Crystal, Symmetry, Case, experiment, Functional, Remark, Result
Ba2Pb2NiFe2O8, "I4/mmm, No. 139", -, -, r2SCAN+U+rVV10, -, shear modulus 37 GPa; Young's modulus 91 GPa
CuFeO2, P41212, -, "CuFeO2 (delafossite, R-3m): density = 5.41 g/cm³ (natural mineral)", DFT-HSE06, -, calculated least direct gap 3.01 eV; density 4.58 g/cm³; energy above competing phases 84 meV/atom
LaBi3O6, "Cmcm, No. 63", -, -, r2SCAN+rVV10, -, net magnetic moment 0.00 μB per atom
ordered Zr0.5Ti1.5C, "P-3m1, No. 164", -, -, the RPA on formation and cohesion (on r2SCAN's orbitals), from hcp Zr and hcp Ti, formation energy by the RPA -0.63 eV per atom
BiAlO4, I41md, -, -, G0W0 with spin-orbit coupling, -, calculated band gap 1.73 eV
Ni3VO5, P-1, -, -, r2SCAN+U, -, density 5.70 g/cm³; energy above competing phases 28 meV/atom
K2NaNi3O6, "P-1, No. 2", -, -, DFT-r2SCAN, -, density 3.69 g/cm³; cohesive energy 4.14 eV/atom
Pd8Si, "C2/m, No. 12", -, -, DFT-r2SCAN, -, net magnetic moment 0.00 μB per atom
Sc2S3, Fddd, -, formation enthalpy = -1171.5 kJ/mol (298 K), DFT-r2SCAN, -, formation energy -2.20 eV per atom
ZnMnO2, "R-3m, No. 166", -, -, r2SCAN+U, -, formation energy -1.78 eV per atom
MgGe2Bi2, "P3, No. 143", -, -, r2SCAN+rVV10, -, formation energy -0.01 eV per atom
Sr3SnOSe4, "Cmcm, No. 63", -, -, DFT-r2SCAN, -, density 4.07 g/cm³; energy above competing phases 189 meV/atom; cohesive energy 4.18 eV/atom
Ti4VTe4, "I4/m, No. 87", (110) slab, -, r2SCAN+rVV10, -, surface energy 0.48 J/m²
Ca5P3, C2/m, -, -, r2SCAN+rVV10, the magnetic order is undecided, largest atomic moment 0.06 μB; magnetisation 0.06 T; size of the spin polarisation at Fermi level 14 %
ordered Ba0.5Ca0.5SnSb2, "P2_1/m, No. 11", -, -, DFT-r2SCAN, -, density 5.48 g/cm³; energy above competing phases 40 meV/atom; cohesive energy 3.19 eV/atom; states at Fermi level 0.13 per eV per atom
ZnAl14P16, "I-42m, No. 121", -, -, DFT-r2SCAN, -, net magnetic moment 0.00 μB per atom
CrNbO4, I41md, -, -, r2SCAN+U, -, density 5.30 g/cm³; energy above competing phases 8 meV/atom
Au3BO4, C2, -, -, DFT-r2SCAN, with spin-orbit coupling, energy above competing phases 112 meV/atom
BeAlBO4, "Pc, No. 7", -, -, DFT-r2SCAN, -, formation energy -2.91 eV per atom
La2TiWS6, P21, -, -, r2SCAN+rVV10, -, volume 19.8 Å³ per atom
β-KrF2, P42/mnm, -, -, diffusion Monte Carlo on cohesion (with LDA's fixed nodes), -, cohesive energy by diffusion Monte Carlo 0.450 eV per atom
Ho2Rh3Ge5, "Ibam, No. 72", (121) slab, -, DFT-r2SCAN, -, surface energy 1.29 J/m²
Y2Fe3RhGe4, "P-4m2, No. 115", -, -, DFT-r2SCAN, -, formation energy -0.56 eV per atom
Co4Ge5, "C2/m, No. 12", -, -, DFT-r2SCAN, -, largest atomic moment 1.27 μB; magnetisation 0.00 T; size of the spin polarisation at Fermi level 0.00 %; lead of parallel spins over the best other order -22 meV per magnetic atom